Computed values

* monoclinic HfO₂ (space group #14), pair made of a Ti-on-Hf substitution and a Zr-on-Hf substitution (Ti_Hf–Zr_Hf), charge -2, spin 1, about C1 symmetry, nucleus: Zr with 7 O at 1.96 to 2.31 Å, part of the defect, 3.91 Å from the atom with the most spin: DD-PBE0 on HSE06 geometries net spin on the atom (in its Voronoi cell) 0.023 electrons
* 4H-SiC (space group #186), pair made of a Sc-on-Si substitution and an interstitial F atom (Sc_Si–Fᵢ), 4H polytype, charge +1, spin 1/2, on the quasi-cubic site of Si, about Cs symmetry, nucleus: F with 1 C at 1.45 Å and 1 Sc at 1.88 Å, part of the defect, 2.48 Å from the atom with the most spin: PBEsol on HSE06 geometries net spin on the atom (in its Voronoi cell) 0.018 electrons